1. ZrNbAl₄ [P6/mmm]: mBEEF (remark: doubtful: the cell and its end members may not have kept one structure) mixing enthalpy with respect to P6/mmm NbAl₂ and P6/mmm ZrAl₂ 42.82 meV per atom